Simulation summary

Compound	Case	Functional	Remark	Third-layer segregation energy between the dimer rows, referenced to the ninth layer, negative if favourable [eV]
biaxially strained H-covered Si(001)-(2×1), ε = +3.0%	neutral N atom on Si's site, 2.51 nm² cell	HSE06-D3(BJ)//r2SCAN+rVV10	r2SCAN+rVV10 missed its lab check; includes a rearrangement of the surface; its electronic state is in doubt; the dopant has lost some of that site's bonds	0.29